DFT results

r²SCAN ΔSCF on r²SCAN+rVV10 geometries run on OH-terminated α-cristobalite SiO₂(101) bearing 4.9 single Si–OH groups per square nanometer, C atom (in C8H23N4Ta; bonded to 3 H and N; one of 7 alike) of the adsorbed product of the step O-Ta(NMe2)4* + H → O-Ta(NMe2)3(NMeCH2)* + H2 (earlier: Ta(NMe2)5 binds at O-H and loses NMe2 as HNMe2), coverage 0.61 × 10¹⁴ cm⁻² (remark: not checked against measurements; the product may have lower forms) finished: core-level C 1s binding-energy shift (relative to C bonded to 3 H and N in gaseous Ta(NMe2)5) = 0.30 eV, initial-state part of the C 1s shift (relative to C bonded to 3 H and N in gaseous Ta(NMe2)5) = 0.83 eV, final-state (screening) part of the C 1s shift (relative to C bonded to 3 H and N in gaseous Ta(NMe2)5) = -0.53 eV